Calculated properties

At the r2SCAN meta-GGA level, TlCdZrF$_7$ (space group Cmcm, #63) (remark: has imaginary modes) shows an optical dielectric constant of 2.58, a refraction index of 1.60, an optical birefringence of 0.018, a below-bandgap Fresnel reflectance of 0.054, an electronic polarizability of 13.2 Å³ per formula unit and a frequency of the highest polar LO mode of 592 1/cm.

At the r2SCAN and HSE06 level, ZnMnCr$_4$Se$_8$ (space group F-43m, #216) shows an optical dielectric constant of 8.83, a phonon contribution to the static permittivity of 2.18, a refraction index of 2.97, an optical birefringence of 0.000, a below-bandgap Fresnel reflectance of 0.246 and an electronic polarizability of 51.4 Å³ per formula unit.

According to r2SCAN meta-GGA, K$_2$BaMo$_2$O$_8$ (space group R-3m, #166) (remark: has imaginary modes) has an optical dielectric constant of 2.94, a refraction index of 1.71, an optical birefringence of 0.053, a below-bandgap Fresnel reflectance of 0.069, an electronic polarizability of 20.9 Å³ per formula unit and a frequency of the highest polar LO mode of 925 1/cm.

According to r2SCAN meta-GGA, orthorhombic CaHfO$_3$ (space group Pnma, #62) has an optical dielectric constant of 4.09, a phonon contribution to the static permittivity of 25.5, a refraction index of 2.02, an optical birefringence of 0.017, a below-bandgap Fresnel reflectance of 0.114 and an electronic polarizability of 7.68 Å³ per formula unit.

At the HSE06 hybrid DFT level, La$_5$W$_2$O$_{12}$ (space group C2/m, #12) shows an optical dielectric constant of 4.57, a refraction index of 2.14, an optical birefringence of 0.328, a below-bandgap Fresnel reflectance of 0.131 and an electronic polarizability of 37.9 Å³ per formula unit.

According to r2SCAN and r2SCAN+rVV10, NaI·2H2O (space group P-1) has an optical dielectric constant of 2.57, a phonon contribution to the static permittivity of 2.07, a refraction index of 1.60, an optical birefringence of 0.032, a below-bandgap Fresnel reflectance of 0.054 and an electronic polarizability of 9.71 Å³ per formula unit.

At the r2SCAN meta-GGA level, NaSrBO$_3$ (space group P2$_1$/c, #14) shows an optical dielectric constant of 2.80, a phonon contribution to the static permittivity of 6.38, a refraction index of 1.67, an optical birefringence of 0.051, a below-bandgap Fresnel reflectance of 0.063 and an electronic polarizability of 6.52 Å³ per formula unit.

At the HSE06 hybrid DFT level, CaTi4O9 (space group P4/n) shows an optical dielectric constant of 3.85, a refraction index of 1.96, an optical birefringence of 0.065, a below-bandgap Fresnel reflectance of 0.105 and an electronic polarizability of 19.8 Å³ per formula unit.